Calculations on AsTeSe2 (space group P1) with HSE06 yield a magnitude of ΔEg at +1% in-plane strain (HSE06) of 18.6 meV.
Calculations on BiGeTe3 (space group P-31m) with HSE06 yield a magnitude of ΔEg at +1% in-plane strain (HSE06) of 15.5 meV.
Calculations on monoclinic GeAs (space group C2/m, No. 12) with HSE06 yield a magnitude of ΔEg at +1% in-plane strain (HSE06) of 163.7 meV.